Calculations on BaNi12B6 (R-3m) (r2SCAN structure) with HSE06 + Boltzmann transport with a constant mean free path (remark: the same calculation in r2SCAN missed its lab check) yield an apparent carrier density from the size of the mean Hall coefficient at 295 K of 7.37 ×10²² cm⁻³ and a Hall mobility at 295 K per nm of mean free path of 0.486 cm²/(V s).

Calculations on YB2C2 (P4/mbm) (r2SCAN structure) with r²SCAN with spin–orbit coupling + Boltzmann transport with a constant mean free path (remark: the same calculation in r2SCAN missed its lab check) yield an apparent carrier density from the size of the mean Hall coefficient at 295 K of 2.26 ×10²² cm⁻³ and a Hall mobility at 295 K per nm of mean free path of 1.86 cm²/(V s).